Calculated properties

gas-phase reaction Ru(C2H5)Cp(CO)2 + Si(OH)(OSiH3)3 → Ru(OSi(OSiH3)3)Cp(CO)2 + C2H6, second reactant: a molecular model of a lone silanol; surface modeled: silica by ωB97X-D3(BJ) → S(TS) − ΣS(isolated starting reactants) at 298 K and 1 bar for step 2 of 2 on the singlet path -206.8 J/(mol K), ΔZPE‡ relative to separated reactants (singlet path, step 2 of 2) 0.7 kJ/mol